{"compound": "MnLa2Ge6", "space_group": "Amm2, orthorhombic", "method": "r2SCAN meta-GGA", "largest atomic moment [μB]": 3.27, "magnetisation [T]": 0.00, "size of the spin polarisation at Fermi level [%]": 0.0, "lead of parallel spins over the best other order [meV per magnetic atom]": -16}
{"compound": "Fe4K3O8", "space_group": "P-4, tetragonal", "method": "r2SCAN+U", "density [g/cm³]": 3.18, "energy above competing phases [meV/atom]": 53}